DFT results

Task: estimate the r²SCAN + spin-orbit coupling result for MnRhIr2 (space group P4/mmm).
Answer: magnetic anisotropy constant 2.83 MJ/m³ and magnetic anisotropy energy 0.98 meV per magnetic atom

Q: What does HSE06 + spin-orbit coupling give for CaSn2S3 (space group I4/mmm)?
A: The undoped Seebeck coefficient (c, 900 K) is -7 μV/K.

Task: estimate the r²SCAN result for the neutral Si vacancy (V_Si) in CuAl2Si2O7F2 (space group Pnma) (Si-rich) (remark: ends as Cu on Si's site, 4.7 Å from a vacancy of Cu).
Answer: defect formation energy 14.27 eV

Q: What does r²SCAN give for TiV2Al4 (space group I4/mmm)?
A: The energy above hull is 71 meV/atom.

Q: What does r²SCAN give for Zr2PtCu (space group Amm2)?
A: The net moment is 0.00 μB/atom.

Task: estimate the r²SCAN result for the 193Ir Mössbauer spectrum of Ca8IrPd2 (space group Cm).
Answer: quadrupole splitting (Ir) -1.00 mm/s, field gradient Vzz (Ir) -6.46 ×10²¹ V/m² and field gradient's asymmetry (Ir) 0.11

Task: estimate the r²SCAN result for the 193Ir Mössbauer spectrum of LaIrGeP (space group P4/nmm).
Answer: quadrupole splitting (Ir) 0.39 mm/s, field gradient Vzz (Ir) 2.53 ×10²¹ V/m² and field gradient's asymmetry (Ir) 0.00

Task: estimate the r²SCAN result for Y5AuSe4 (space group I4/m).
Answer: field gradient Vzz (Au) -16.2 ×10²¹ V/m², field gradient's asymmetry (Au) 0.00, quadrupole coupling size (Au) 214 MHz and highest NQR line (Au) 107 MHz

Task: estimate the r²SCAN + spin-orbit coupling result for holes in Ag4CdSi2S7 (space group Cc).
Answer: highest power factor over relaxation time (900 K) 11 ×10¹⁰ W/(m K² s)

Q: What does HSE06 + spin-orbit coupling give for n-type carriers in CuCoPtS4 (space group Imma)?
A: The highest power factor over relaxation time (300 K) is 13 ×10¹⁰ W/(m K² s), the highest power factor over relaxation time (600 K) is 42 ×10¹⁰ W/(m K² s) and the highest power factor over relaxation time (900 K) is 77 ×10¹⁰ W/(m K² s).

Task: estimate the r²SCAN result for BaCa2Ag2 (space group I4/mmm).
Answer: plasma frequency 2.91 eV, rms Fermi velocity 4.74 ×10⁵ m/s, resistivity times mean free path 29.0 ×10⁻¹⁶ Ω m², lowest plasma frequency 2.16 eV, highest plasma frequency 3.22 eV and resistivity times mean free path along best axis 23.8 ×10⁻¹⁶ Ω m²

Task: estimate the r²SCAN + spin-orbit coupling result for YMnIrSi2 (space group I-4m2).
Answer: magnetic anisotropy constant 1.30 MJ/m³ and magnetic anisotropy energy 0.66 meV per magnetic atom

Task: estimate the r²SCAN with HSE06 band edges result for a W interstitial defect (W_i) in rhombohedral yttrium oxyfluoride (space group R-3m) (remark: further charges may be stable).
Answer: transition level above valence band (+2/+1) 4.41 eV, transition level below conduction band (+2/+1) 2.23 eV, transition level above valence band (+1/0) 5.48 eV and transition level below conduction band (+1/0) 1.17 eV

Q: What does r²SCAN give for 33R-silicon carbide (space group R3m)?
A: The electron Frohlich coupling is 0.404, the electron polaron binding is 49 meV, the electron polaron mass is 0.57 m_e, the hole Frohlich coupling is 0.678 and the hole polaron binding is 83 meV.

Q: What does r²SCAN+U give for Li2Mn(SO4)2 (space group P21/c) (at 300 K)?
A: The median lifetime (heat carriers) is 4.7 ps.

Q: What does r²SCAN give for Ba5NbN4F2 (space group Amm2)?
A: The net moment is 0.00 μB/atom.